Computed values

According to r2SCAN, Ag2SiAs2 (I-42d) has a K/G of 2.81, a longitudinal acoustic velocity of 4.25 km/s, a shear sound velocity of 2.09 km/s, a vm of 2.34 km/s, a Debye characteristic temperature of 255 K and a κ_min of 0.62 W m⁻¹ K⁻¹.
At the r2SCAN level, tetragonal Ni₄AuGa₃ (P4/mmm) shows a Drude plasma frequency of 5.29 eV, a root-mean-square Fermi velocity of 5.01 ×10⁵ m/s, a λ × ρ0 of 9.18 ×10⁻¹⁶ Ω m², a lowest Drude plasma frequency of 5.22 eV, a plasma frequency along the direction where it is highest of 5.32 eV and a ρ × λ (best axis) of 8.67 ×10⁻¹⁶ Ω m².